DFT results

SnPtRuSc (space group I-4m2, #119), neutral antisite Ru on the Sc sublattice (RuSc), 32 atoms/cell by rev-vdW-DF2 → density of states within about 0.4 eV of the Fermi energy 0.423 states/eV per atom
(010) AlNi2P surface (space group P2_1/c, #14), 13.6 Å thick by hybrid DFT (HSE06) → workfunction 4.74 eV
copper metasilicate (space group Pmma, #51), Fe at the Cu position (FeCu), 1/8 substitution by rVV10 (remark: not the ground state; doubtful: the cell isn't fully relaxed) → substitution energy E_sub -0.45 eV
K5PdO2Br (space group P4/mmm), Cs substituting for K (10-fold site), 1 in 20 by DFT (PBEsol) → substitution energy E_sub 0.07 eV
ZnCo2Y6 (space group Immm, #71), Ta at the Y position (TaY) (13-fold site), 1/24 substitution by hybrid DFT (HSE06) → substitution energy E_sub 1.19 eV
Y2PSe (space group Cmcm, #63) by DFT (PBEsol) → average volume per atom 22.8 Å^3/atom
CuPt2Hf (space group I4/mmm, #139) by DFT (PBEsol) → θD from elastic constants 302.8 K
Mn2ZrB2 (space group I4/mmm, #139) by DFT-LDA (remark: doubtful: it includes the strain energy of another functional's geometry) → formation energy per atom -0.60 eV per atom
VTe2H (space group R3m, #160), 2D sheet, 1 layer thick by r²SCAN+D3(BJ) → CBM effective mass 0.59 mₑ
Mg2OS (space group Pmmn, #59), neutral H interstitial (H_i), 32-atom supercell, referenced to the pure elements by LAK (remark: doubtful: it includes the strain energy of another functional's geometry) → defect formation enthalpy ΔHf 4.23 eV
(100) InRh2Pu2 surface (space group P4/mbm, #127), 11.1 Å thick by DFT (PBEsol) → density of states within about 0.2 eV of the Fermi energy 2.991 states/eV per atom, spin polarisation near the Fermi level 79.77 %, maximum atom-resolved spin moment 4.859 μB
ZnFr2Te2 (space group C2/c, #15), Bi at the Te position (BiTe), 1/12 substitution by DD-r²SCANH (remark: doubtful) → calculated largest gap near EF 1.850 eV
AuAg4In (space group Cmmm) by hybrid DFT (HSE06) (remark: doubtful: it includes the strain energy of another functional's geometry) → formation energy per atom -0.09 eV per atom
Ga2CuInO4 (space group C2/m, #12), neutral In vacancy defect (VIn), 32 atoms/cell by TM → density of states within about 0.4 eV of the Fermi energy 0.103 states/eV per atom
In2TaTi3 (space group P4/mmm, #123), vanadium at the Ta position, 1/4 substitution by DFT (r2SCAN) → cell length a 3.287 Å, unit-cell edge length c 10.17 Å, average distance from the dopant site to its 8 nearest neighbors 2.705 Å, relative change in mean atomic volume -1.065 %
Al9Ni4Co2 (space group R3, #146) by TPSS → density of states within about 0.4 eV of the Fermi energy 0.444 states/eV per atom
AgPdSrAs2 (space group P4/nmm, #129) by MS-B86bl → density of states within about 0.2 eV of the Fermi energy 0.270 states/eV per atom
(010) Li5NBr2 surface (space group Immm, #71), 9.0 Å thick by HISS → calculated band-gap energy 2.27 eV
ZnPS3 (space group R-3, #148), 2D sheet, 1 layer thick by rVV10 → formation energy per atom -0.45 eV per atom
Co4IrNb (space group F-43m, #216), neutral Co vacancy defect (VCo), 24-atom supercell, referenced to the pure elements by PET-OMat-S (machine-learned potential) → defect formation enthalpy ΔHf 1.18 eV
(101) NbCoGe2 surface (space group P4/nmm, #129), 13.5 Å thick by DFT (r2SCAN) → average nearest-neighbor distance ⟨dNN⟩ 2.479 Å, slab thickness between the outermost nuclei 13.02 Å, shortest interatomic distance d_min 2.256 Å
alpha′-gallium sesquisulfide (space group Cc, #9), Rh at the Ga position (RhGa) (site 2 of 2), 1/12 substitution by WC → M_tot per cell 2 μB, maximum atom-resolved spin moment 0.963 μB
In2GaAlTe4 (space group C2), (100) surface, 10.5 Å film by WC (remark: doubtful: the cells may differ in a second way, such as a distortion that only some of them made, so their differences needn't come from the stated change) → calculated band-gap energy 0.31 eV
Bi2Ge3O9 (space group P6_3/m, #176), Ni at the Ge position (NiGe), 1/6 substitution by hybrid DFT (HSE06) → cell length a 7.013 Å, unit-cell edge length c 10.01 Å, average distance from the dopant site to its 4 nearest neighbors 1.782 Å, relative change in mean atomic volume -0.962 %
(100) K2HOBr surface (space group P2_1/m, #11), 12.6 Å thick by DFT (PBEsol) → ionisation energy 4.49 eV
(11-20) SnPbK2As2 surface (space group P3m1, #156), 6.3 Å thick by HISS+SOC → electron affinity χ 2.73 eV
Zn7BeTe8 (space group Amm2, #38), Sb at the Te position (SbTe) (site 3 of 4), doped with 12.5% antimony by DFT (r2SCAN) → cell length a 8.409 Å, unit cell dimension b 8.574 Å, unit-cell edge length c 12.26 Å, average distance from the dopant site to its 4 nearest neighbors 2.566 Å, relative change in mean atomic volume -0.540 %
Al3Ga2PtSc3 (space group P-62m, #189) by hybrid DFT (HSE06) (remark: doubtful: it includes the strain energy of another functional's geometry) → formation energy per atom -0.97 eV per atom
(110) germanium oxide surface (space group C2/m, #12), 11.3 Å thick by DFT-LDA → electron affinity χ 5.69 eV
VZrS4 (space group Pc, #7), Bi at the S position (Bi_S) (site 3 of 4), 1/16 substitution by MGGAC → density of states within about 0.4 eV of the Fermi energy 0.228 states/eV per atom, spin polarisation near the Fermi level 67.42 %, M_tot per cell 7.013 μB, maximum atom-resolved spin moment 1.879 μB
Mo3ZrS5Te3 (space group P3m1, #156), P at the S position (PS) (site 4 of 5), 1/20 substitution by r²SCAN+D3(BJ) (remark: doubtful) → density of states within about 0.4 eV of the Fermi energy 0.266 states/eV per atom, M_tot per cell 0.000 μB, maximum atom-resolved spin moment 0.000 μB, spin polarisation near the Fermi level 18.84 %
Ga8Pt5NiSr2 (space group Cm, #8), middle one of the dopant pairs by HISS (remark: doubtful: it includes the strain energy of another functional's geometry) → defect pairing energy (negative when pairing is favourable) -0.252 eV